Calculated properties

According to ωB97M-V/C-PCM//B3LYP-D4, the cleavage of the Si–N bond of the silicon nitride cluster model SiF3-NHSiH3 by HF in aqueous solution (no explicit water beyond the model, etchant concentration 1 mol·L⁻¹, associative mechanism) (remark: this method missed its lab check; no saddle was found, so a constrained structure stands in for it) has a relative free energy of TS2 at 25 °C (Si-N cleavage, separated reactants taken as zero) of -15.8 kJ/mol. At the ωB97M-V/SMD//B3LYP-D4 level, the breaking of the Si-O bond in a cluster model of SiO2, Si(OH)F2-OSiH3, on reaction with H3PO4 in the aqueous phase (associative pathway, 2 additional explicit waters, etchant concentration 1 mol/L) (remark: this method missed its lab check; in ωB97M-V/SMD it lies below a neighboring minimum, so is no barrier from that side) shows a Gibbs free energy of the second transition state (H transfer) relative to the separated reactants at 25 °C of 45.8 kJ/mol and a Gibbs free energy of TS3 (Si-O bond cleavage) relative to the separated reactants at 25 °C of 45.4 kJ/mol. At the LC-ωPBE-D3(BJ)/SMD//B3LYP-D4 level, the aqueous cleavage of the Si-N bond of Si(SiH3)(NH2)2-NHSiH3 (a cluster model of silicon-rich nitride) by HF with H3O⁺ (3 extra explicit H2O, [preassociated etchant] = 1 M, associative mechanism) (remark: this method missed its lab check; in ωB97M-V/SMD it lies below a neighboring minimum, so is no barrier from that side) shows a free energy of the second transition state (2 hydrogen transfers) with respect to the isolated reactants at 25 °C of -47.2 kJ/mol. At the ωB97M-V/SMD//B3LYP-D4 level, Ge–Si bond oxidation by aqueous H2O2/HF in the GeH(OH)2-SiH3 cluster model of SiGe (multi-step oxidation pathway, 3 extra explicit waters, 1 mol L⁻¹ pre-associated etchant) (remark: this method missed its lab check; no saddle was found, so a constrained structure stands in for it) shows a Gibbs energy of the Si–O bond-forming transition state (TS2) at 25 °C measured from the reactants at infinite separation of 3.8 kJ/mol and a free energy of the Si–F bond-breaking transition state TS4 relative to the isolated reactants at 25 °C of 24.1 kJ/mol. According to r2SCAN-D4/SMD//B3LYP-D4, H3PO4-assisted hydrolysis of the Si–O bond in the SiO2 cluster model Si(OH)3-OSi(OH)F2 in aqueous solution (associative pathway, 3 additional explicit waters, etchant concentration 1 mol/L) (remark: this method missed its lab check) has a Gibbs free energy of the second transition state (H transfer) relative to the separated reactants at 25 °C of 53.8 kJ/mol and a G(INT2, adduct) − G(separated reactants) at 25 °C of 51.2 kJ/mol. At the PBE0-D3(BJ)/SMD//B3LYP-D4 level, the aqueous oxidation of the Si-Si bond of SiF3-SiH3 (a cluster model of silicon) by H2O2 with F⁻ (3 further explicit waters, etchant at 1 mol/L, its parts already together, multistep oxidation) (remark: this method missed its lab check; in ωB97M-V/SMD it lies below a neighboring minimum, so is no barrier from that side) shows a ΔG(isolated reactants → TS2) at 25 °C (Si-O formation and 2 H transfers in TS2) of 18.0 kJ/mol. According to ωB97M-V/C-PCM//B3LYP-D4, the breaking of the Si–N bond of Si(NH2)2-NH by a water molecule with the aid of H3PO4 in aqueous medium (silicon nitride modeled as the ring cluster Si(NH2)2NH(SiH2NH)) (associative pathway, 3 additional explicit waters, etchant concentration 1 mol/L) (remark: this method missed its lab check; in ωB97M-V/SMD it lies below a neighboring minimum, so is no barrier from that side) has a Gibbs free energy of the second transition state (H transfer) relative to the separated reactants at 25 °C of -3.8 kJ/mol, a G_rel of the 4th TS (H transfer, 25 °C, zero at separated reactants) of -36.7 kJ/mol and a G(TS5) − G(separated reactants) for H transfer at 25 °C of -69.5 kJ/mol. At the LC-ωPBE-D3(BJ)/SMD//B3LYP-D4 level, the aqueous cleavage of the Ti-O bond of Ti(OH)3-OTi(OH)3 (a cluster model of TiO2) by HBr (3 further explicit waters, etchant at 1 mol/L, its parts already together, a path on which the metal first binds the new group) (remark: this method missed its lab check; no saddle was found, so a constrained structure stands in for it; includes the metal's uptake of water; the metal may hold too few waters; forms with a further bridge, which can be much lower, were left out) shows a relative free energy of TS2 at 25 °C (Ti-O cleavage, separated reactants taken as zero) of 13.7 kJ/mol. At the LC-ωPBE-D3(BJ)/SMD//B3LYP-D4 level, the aqueous cleavage of the Ta-O bond of TaO(OH)2-OTaO(OH)2 (a cluster model of Ta2O5) by HF2⁻ (no further explicit waters, etchant at 1 mol/L, a path on which the metal first binds the new group) (remark: this method missed its lab check; in ωB97M-V/SMD it lies below a neighboring minimum, so is no barrier from that side; includes the metal's uptake of water; the metal may hold too few waters; with so few waters the separated reactants lie too high, so the etchant seems too reactive; forms with a further bridge, which can be much lower, were left out) shows a G(TS2) − G(separated reactants) for the Ta–F bond-forming and H-transfer step at 25 °C of -43.3 kJ/mol. According to LC-ωPBE-D3(BJ)/SMD//B3LYP-D4, the aqueous cleavage of the Si-Si bond of SiH-Si at a corner of a ten-atom cage cut from silicon and capped with H, as on a (111) face (a cluster model of silicon) by HF2⁻ with NH4⁺ (3 further explicit waters, etchant at 1 mol/L, its parts already together, associative path) (remark: this method missed its lab check; no saddle was found, so a constrained structure stands in for it) has a G_rel of the second TS (Si–Si bond rupture, 25 °C, zero at the isolated reactants) of 140.8 kJ/mol. At the ωB97M-V/SMD//B3LYP-D4 level, the aqueous oxidation of the Ge-Ge bond of Ge(OGeH3)3-GeH3 (a cluster model of germanium under its native oxide) by HO2⁻ (multistep oxidation in 1 M etchant with 3 extra explicit solvent waters) (remark: this method missed its lab check; probably too high, as this functional overestimates saddles with a long O-O bond) shows a ΔG(TS2) vs. separated reactants (Ge–O forming, Ge–Ge and O–O breaking, 25 °C) of 76.4 kJ/mol. At the ωB97M-V/C-PCM//B3LYP-D4 level, the aqueous cleavage of the Si-O bond of SiF3-OSi(OH)3 (a cluster model of SiO2) by F⁻ (no further explicit waters, etchant at 1 mol/L, associative path) (remark: this method missed its lab check; no saddle was found, so a constrained structure stands in for it; in ωB97M-V/SMD it lies below a neighboring minimum, so is no barrier from that side; with so few waters the separated reactants lie too high, so the etchant seems too reactive) shows a relative free energy of TS2 at 25 °C (Si-O cleavage, separated reactants taken as zero) of 47.8 kJ/mol. According to r2SCAN-D4/SMD//B3LYP-D4, the breaking of the Al-N bond in a cluster model of AlN, Al(OH)F(H2O)-NHAl(OH)2(H2O), on reaction with H3PO4 in the aqueous phase (pathway with the entering group first bound to the metal, at 1 M etchant with 3 more explicit waters) (remark: this method missed its lab check; no saddle was found, so a constrained structure stands in for it; includes the metal's uptake of water; the metal may hold too few waters; forms with a further bridge, which can be much lower, were left out) has a relative free energy of TS2 at 25 °C (Al-N cleavage, separated reactants taken as zero) of -19.4 kJ/mol.